Calculated properties

Crystal & Symmetry & Case & Method & Remark & Result \\
\hline
Mn$_{4}$NiY & Cmcm, #63 & - & GGA-PBE & - & lattice parameter along the a axis 4.046 Å; cell parameter along the b axis 14.93 Å; unit cell dimension c 6.336 Å \\
Ba$_2$TiMnO$_6$ & Fm$\bar{3}$m, No. 225 & - & SevenNet-l3i5 (machine-learned potential) & not the ground state & shear modulus (VRH average) 90.63 GPa; polycrystalline Young's modulus (Hill) 225.5 GPa; single-crystal elastic constant C11 242.9 GPa; single-crystal elastic constant C12 98.93 GPa; single-crystal elastic constant C44 105.7 GPa; Poisson's ratio (Voigt–Reuss–Hill average) 0.244 \\
PbSe & - & freestanding sheet, uniaxially strained in-plane by +0.5%, normal to a shortest lattice vector & DFT-LDA & doubtful & hole effective mass (harmonic mean over directions) 0.114 m_0 \\
WMoS$_3$Se & P3m1, No. 156 & uniaxial strain ∥ [0001]: -4.5%, transverse dimensions constant & PBE+D3(BJ) & doubtful & mean high-frequency relative permittivity 13.93; directionally averaged long-wavelength refractive index 3.732 \\
MoReSn$_2$S$_8$ & P3m1, No. 156 & - & GGA-PBEsol & - & mean density of states in a window of roughly ±0.4 eV centred on E$_F$ 0.233 states/eV per atom \\
HfPtSe4 & C2/m & -1% biaxial strain in the (100) plane & HSEsol & - & calculated VBM–CBM gap 0.43 eV \\
GeSi$_3$ & P3m1, No. 156 & under an applied pressure of 2 GPa & SevenNet-l3i5 (machine-learned potential) & - & average volume per atom 20.7 A^3/atom \\
WMoSe$_4$ & P$\bar{6}$m2, No. 187 & +1.6% isotropic strain within the (0001) plane & GFN1-xTB (tight binding) & - & average volume per atom 19.9 A^3/atom \\
SbTiO3 & R3m & - & MACE-MPA-0 (machine-learned potential) & - & bulk modulus K 95 GPa \\
InGa$_3$S$_4$ & P3m1, No. 156 & - & PBE+D3(BJ) & - & calculated E$_g$^dir 1.243 eV \\
CuAl$_2$CGe & P3m1, No. 156 & - & r²SCAN & - & mean density of states in a window of roughly ±0.2 eV centred on E$_F$ 0.236 states/eV per atom \\
YScN2 & P4/mmm & +5.4% shear strain between [001] and [110] & MACE-MPA-0 (machine-learned potential) & - & wavenumber of the lowest-lying optical phonon at the Brillouin zone centre (negative if imaginary) -106.7 cm^-1 \\
Li5PS4Cl2 & Amm2 & -1.5% uniaxial strain along [010] & r²SCAN & - & hole effective mass (harmonic mean over directions) 1.328 m_0 \\
Cu$_2$ZnSnO$_4$ & P4mm, No. 99 & - & DFT-LDA & doubtful: it includes the strain energy of another functional's geometry & formation enthalpy -0.94 eV atom⁻¹ \\
InGaAlP$_3$ & Imm2, No. 44 & keeping the InGaAlAs$_3$ lattice & GGA-PBE & - & bulk modulus K 39 GPa \\
Pb$_3$HfZr$_2$O$_9$ & P4/mmm, No. 123 & - & mBJ & doubtful & hole effective mass (harmonic mean over directions) 1.971 m_0 \\